Simulation summary

With PBEsol, we obtain for Si substituting for Al at the coincidence interface of Al3Sc(111) with Si-terminated 3C-SiC(111) (area per solute 1.16 nm², supercell with 4:13 surface cells, rotation angle 13.9°, in-plane strains in SiC of 4.1% and 4.1%) (remark: the same calculation in r2SCAN missed its lab check; an idealized interface, with no sites tried inside the SiC; the conductor would break within itself first; includes a transfer of charge that parted faces wouldn't have) a ΔW_sep per solute atom (Rice-Wang), solute on the SiC fracture surface, negative for embrittlement of 0.30 eV.
With PBEsol, we obtain for the band of the antisymmetric deformation of SiH3 bonded to Ge (2 modes per cell) at the reacting site after the step SiH4(g) → SiH3* + H* (at neighbouring atoms of two dimers in one row (bare Si and bare Ge)) on bare silicon (001) surface with a 2×1 reconstruction (2.4 nm² supercell) (remark: not checked against measurements; the product may have lower forms) an IR intensity per cell with the field normal to the surface of 0.7 km/mol.
Calculations on the reaction Ru(cymene)(tmm)* + O* → Ru(cyclo[C(C(CH3)2)CHCHC(CH3)CHCH])(tmm)* + OH* on Ru(0001) precovered with 7.5 O per nm² (1.59 nm² cell, cymene: p-cymene, tmm: trimethylenemethane) with harmonic transition-state theory on optB88-vdW//rev-vdW-DF2 (remark: the same calculation in rev-vdW-DF2 missed its lab check on clean surfaces' barriers; may be too fast, as any rise to the separated fragments isn't counted) yield a log10 k_fwd (s⁻¹ per site, unit coverages) at 200 °C of 2.0, a log10 k_fwd (s⁻¹ per site, unit coverages) at 300 °C of 4.0 and a log10 k_fwd (s⁻¹ per site, unit coverages) at 400 °C of 5.5.
Calculations on an interstitial Re atom (Re_i) in NbN (niobium nitride) (P-6m2) with optB86b-vdW on r2SCAN geometries (remark: not checked against measurements) yield a dissolution energy of Re, referenced to bulk Re of 12.14 eV.
Calculations on a surface W atom (bonded to 10 W, and to C and O of the adsorbate; 0.1 Å above the adsorbate-free surface's top heavy atom; one of 6 alike) beside the adsorbed product of the step CCTBA → CO* + C11H10Co2O5* (CCTBA dissociates at its Co-C bond) on bare W(110) surface (surface coverage 0.88 nm⁻²) with r2SCAN+rVV10 (remark: the product may have lower forms) yield a smallest bond length d(W–W) of 2.69 Å, a d_max(W–W) of 3.18 Å, a tungsten–carbon bond distance to the adsorbate of 2.21 Å and a tungsten–oxygen bond distance to the adsorbate of 2.24 Å.
Calculations on gaseous ZrF4(NH3) (name: amminetetrafluorozirconium) with binary-encounter-Bethe (BEB) theory on G0W0 levels//ωB97X-D3(BJ) (remark: not checked against measurements) yield a rate coefficient for ionization by electron impact (Maxwell–Boltzmann distribution, k_BT_e = 2 eV) of 4.7e-17 m³/s, a rate coefficient for ionization by electron impact (Maxwell–Boltzmann distribution, k_BT_e = 3 eV) of 7.2e-16 m³/s, a rate coefficient for ionization by electron impact (Maxwell–Boltzmann distribution, k_BT_e = 5 eV) of 7.4e-15 m³/s and a rate coefficient for ionization by electron impact (Maxwell–Boltzmann distribution, k_BT_e = 10 eV) of 5.4e-14 m³/s.
Calculations on a Ni adatom on Rh(110) with transition-state theory on r2SCAN+rVV10 with PBEsol's prefactor (remark: this method missed its lab check on barriers; the slab's magnetism may be an artefact) yield a hop frequency per pathway in the second easiest direction at 25 °C of 3.5e-11 s⁻¹, a hop frequency per pathway in the second easiest direction at 100 °C of 1.4e-06 s⁻¹, a hop frequency per pathway in the second easiest direction at 250 °C of 0.23 s⁻¹ and a hop frequency per pathway in the second easiest direction at 400 °C of 180 s⁻¹.
Calculations on the reaction Ni(tmeda)Cl* + AlH3Cl* → NiH(tmeda)Cl* + AlH2Cl* on Al-terminated NiAl(100) (tmeda: tetramethylethylenediamine) with harmonic transition-state theory on rev-vdW-DF2 (remark: this method missed its lab check on barriers) yield a log10 k_fwd (s⁻¹ per site, unit coverages) at 200 °C of 12.0, a log10 k_fwd (s⁻¹ per site, unit coverages) at 300 °C of 12.1, a log10 k_fwd (s⁻¹ per site, unit coverages) at 400 °C of 12.3 and a log₁₀(k_−1/s⁻¹), reverse step, per site with θ = 1 for each reacting adsorbate, T = 300 °C of 11.1.
Calculations on the Nb-O pair (Nb_Hf–O_i) in monoclinic hafnium oxide (P21/c) (charge state -1) with r2SCAN yield a net atomic charge from Bader analysis for one O atom 1.0 Å from the center of the defect of -1.20 e, a net atomic charge from Bader analysis for one O atom 1.9 Å from the center of the defect of -1.20 e, a net atomic charge from Bader analysis for one O atom 2.0 Å from the center of the defect of -1.23 e, a net atomic charge from Bader analysis for one O atom 2.1 Å from the center of the defect of -1.32 e, a Bader charge of one O atom 2.5 Å from the defect center (lower value of the 2 types at that distance) of -1.33 e and a q_Bader(O) for one atom 2.5 Å from the defect center (higher of 2 distinct values at this distance) of -1.23 e.
With rev-vdW-DF2//r2SCAN+rVV10, we obtain for the removal of one surface atom as H2O(g) on initially bare rutile GeO2(110), after adsorbing 8.4 HBr per nm² (1.07 nm² cell) (remark: not checked against measurements; a rebuilt layer, which a real surface needn't reach; an upper bound; sensitive to the slab's thickness) a lowest-energy removal cost among the sites examined, any ligands taken off the surface of 0.98 eV.
Calculations on polar orthorhombic (Pca21) ZrO2 with Ga on 3.12% of the cation sites and V on 3.12% of the cation sites (stress-free, one quasi-random Zr30GaVO64 cell, lowest unconstrained path found for polarization reversal in 32 formula units) with r2SCAN+rVV10 yield a cell volume per cation at the saddle point of 33.91 Å³ and a calculated bandgap energy (at the transition state) of 2.43 eV.
With ωB97M-V without VV10//ωB97X-D3(BJ), we obtain for gaseous V(NHMe)4 (name: tetrakis(methylamido)vanadium) a permanent electric dipole moment of 0.01 D.
With r2SCAN, we obtain for an O atom (bonded to 1 In and 2 Ga; 3.08 Å from the defect) at an O vacancy (charge 0; the missing O was bonded to 2 In and 2 Ga; nearest metals Ga at 1.3 Å, In at 1.9 Å, In at 2.2 Å, Ga at 2.6 Å and Ga at 3.6 Å) in In-Ga-O in the amorphous phase (In:Ga at. ratio 1:1) (remark: not checked against measurements; a learned potential made the glass; with the core hole its sign may differ) an O 1s binding energy shift without final-state effects, relative to the O average in the defect-free film of 0.15 eV and an O 1s binding energy shift in the initial-state approximation, relative to the same atom without the defect of -0.41 eV.
With r2SCAN, we obtain for an O atom (bonded to 2 In and 1 Ga; 2.58 Å from the defect) at an O vacancy with one H 2.7 Å away (charge -1; as H on metal; the missing O was bonded to 1 In and 3 Zn; the metals nearest to the vacant site are In at 1.4 Å, Zn at 2.2 Å, Zn at 2.4 Å, Zn at 3.0 Å and In at 3.2 Å) in amorphous InGaZnO4 (remark: such values missed their lab check; a learned potential made the glass; metals trap two of the electrons, and in HSE06 such forms are almost never as stable as charge +1; includes a lasting rearrangement of the glass) a C_Q (e²qQ/h) of ¹⁷O of 3.54 MHz and a quadrupolar asymmetry parameter η_Q of 0.65.
With r2SCAN with semicore states, we obtain for an In atom (bonded to 4 O at 2.02 to 2.10 Å) in In-Ga-O in the amorphous phase (In:Ga at. ratio 3:1) (quenched structure 7, no defects) (remark: such values missed their lab check, which had only other elements; a learned potential made the glass) a ¹¹⁵In quadrupolar coupling constant C_Q of 186 MHz.
Calculations on the reaction Ru(C6H6)(chd)(g) + Al(CH3)3(g) → RuAl(s) + 37/18 C6H6(g) + 8/3 CH4(g) (chd: 1,3-cyclohexadiene) with ωB97M-V with measured sublimation enthalpies and rev-vdW-DF2's formation energy of the solid (remark: this method missed its lab check) yield an enthalpy change of the reaction at 298 K of -4.02 eV.
Calculations on Sb diffusion along the coincidence interface of Rh(111) with Al-terminated α-Al2O3(0001) (matched at 3:1 surface cells, rotated by 30°, Al2O3 strained by -2.2% and -2.2%) with r2SCAN (remark: this method missed its lab check; an idealized interface; the cell's two interfaces act on each other across the thin layer) yield a ΔE_sub of Sb relative to the most stable Sb state there of 0.00 eV and an energy of the Sb_Rh–V_Rh pair relative to the most stable Sb state there of 0.48 eV.
Calculations on an In atom (with a share of the trapped electrons; neighbours O at 2.10, 2.16, 2.18 and 2.20 Å; nearest metal Zn at 3.10 Å; 1.94 Å from the defect) at an O vacancy (charge 0; the missing O was bonded to 3 In and 1 Zn; nearest metals Zn at 1.9 Å, In at 1.9 Å, In at 2.1 Å, In at 2.3 Å and Ga at 3.3 Å) in amorphous In-Ga-Zn oxide (In:Ga:Zn = 2:1:3) with r2SCAN (remark: not checked against measurements; a learned potential made the glass; with the core hole its sign may differ) yield an In 1s binding energy shift without final-state effects, relative to the In average in the defect-free film of 0.24 eV and an In 1s binding energy shift in the initial-state approximation, relative to the same atom without the defect of 0.35 eV.
With r2SCAN+rVV10//rev-vdW-DF2, we obtain for the reaction Ta(CH3)3Cl2* → Ta(CH2)(CH3)2Cl2* + H* on Si-terminated TaSi2(10-12) precovered with 17.7 Ta per nm² (1.53 nm² cell) (remark: the same calculation in rev-vdW-DF2 missed its lab check on clean surfaces' barriers; the layer has a lower arrangement that the search missed) an E_TS − E(gas-phase reactant) of -5.16 eV and a ΔΔE_TS (covered − clean, each vs. gas phase) of -4.47 eV.
With DD-PBE0 on HSE06 geometries, we obtain for the Fe-In pair (FeGa–InGa) in wurtzite gallium nitride (P63mc) (charge 0, spin 5/2, about Cs symmetry, nucleus: Ga with 4 N at 1.94 to 1.96 Å, 3.19 Å from the atom with the most spin, mean of 2 alike) a net unpaired spin inside the atomic Voronoi polyhedron of 0.010 electrons.
Calculations on an O atom (bonded to 3 Ga and 1 Zn; 2.93 Å from the defect) at an O vacancy holding one H (charge +1; as H on metal; the missing O was bonded to 1 In and 2 Ga; nearest metals Ga at 1.8 Å, In at 2.3 Å, Zn at 2.8 Å, Zn at 2.8 Å and Zn at 3.1 Å) in amorphous InGaZnO_x (In/Ga/Zn molar ratio 1/2/1) with HSE06 on r2SCAN geometries (remark: such values missed their lab check; a learned potential made the glass) yield a C_Q (e²qQ/h) of ¹⁷O of -2.29 MHz.
Calculations on an In atom (neighbours O at 2.04, 2.11, 2.16, 2.16, 2.25 and 2.36 Å; nearest metal In at 3.29 Å; 2.29 Å from the defect) at interstitial H (charge +1; as a hydroxyl; nearest metals In at 2.3 Å, In at 2.5 Å, In at 2.8 Å, In at 2.8 Å and In at 2.8 Å) in amorphous In-Ga oxide (In:Ga = 2:1) with HSE06 on r2SCAN geometries (remark: such values missed their lab check, which had only other elements; a learned potential made the glass; the sign means little, as η is near 1) yield a ¹¹⁵In quadrupolar coupling constant C_Q of 307 MHz and a quadrupolar asymmetry parameter η_Q of 0.90.
With LC-ωPBE, we obtain for an interfacial Si dangling bond (O₂Si back-bonds) at the Si(110)/SiO2 interface (1.4 Å into the amorphous SiO2 from interface 1, total charge 0, reaction: Si• + NH3 → Si-NH2 + H) (remark: one path at one site in one model; the bonds that change differ from those named; the released atom ends up bonded, not free; only one step of a longer route, starting from an intermediate; not checked against measurements) an activation energy for the reverse reaction, E_a,r of 0.55 eV.
With RPBE//r2SCAN+rVV10, we obtain for the reaction Y-O-H* + SiH(NMe2)3 → Y-O-SiH(NMe2)2* + HNMe2 (next cycle's ligand exchange; following O-H* + YCp3 → O-Y(C5H5)2* + CpH and then O-Y(C5H5)2* + H2O → O-Y(C5H5)(OH)* + CpH and then O-Y(C5H5)(OH)* + H2O → O-Y(OH)2* + CpH; the grafted Y is bonded to three O and one OH of the surface) on low-cristobalite SiO2(101) carrying 4.9 single (Q³) SiOH groups per 100 Å² (1.63 nm² surface cell) (remark: r2SCAN+rVV10 missed its lab check on barriers; a barrierless path may exist; a higher saddle may lie on the way; a surface group had already gained or lost an atom, unlike in the equation; the reference surface relaxed to a lower form; the starting fragment isn't quite the equation's) a reaction barrier with respect to the adsorbed initial state of 0.87 eV, an energy of the transition state with respect to the infinitely separated reactants of 1.19 eV, a reverse barrier from the adsorbed products of 1.32 eV and an overall ΔE‡ including the desorption step (greatest rise from any state to any that follows it) of 1.19 eV.